Task: estimate the GGA-PBE result for HfTa3Se7O (Pmm2) (remark: doubtful: it includes the strain energy of another functional's geometry).
Answer: energy of mixing from HfTa3O8 and HfTa3Se8 in the Pmmm structure 57.67 meV/atom